Simulation summary

Q: What does r2SCAN+rVV10 give for the etch step CF4(g) → CF3 (on 2 Ru) + F (on 1 Al and 1 Ru) (CF4 breaking its C-F bond) on adsorbate-free RuAl(110) (1.00 nm² slab cell) (remark: not checked against measurements; r2SCAN+rVV10's magnetism here may be an artefact)?
A: The reaction barrier with respect to the adsorbed reactant is 1.55 eV, the transition-state energy relative to the separated reactants is 1.32 eV and the maximum energy climb along the reaction path, from any state to a later one is 1.55 eV.

Q: What does r2SCAN on r2SCAN+rVV10 geometries give for a C atom (in a molecule with no bond to the surface; bonded to 2 O and C) of intact adsorbed EtCOOH on Si(100)-(2×1) with one OH and one H coadsorbed on each dimer in a non-alternating arrangement along the row (coverage = 0.85/nm2) (remark: the surface is metastable, as it has a lower form; at best metastable, as a reacted form is lower; less sure, as electrons probably drifted into a level that the hole pulls down)?
A: The Bader charge of C with the core hole (hole charge included) is 0.47 e and the screening electrons gained by the adsorbate with the core hole (Bader count, which overstates charge transfer) is 0.17.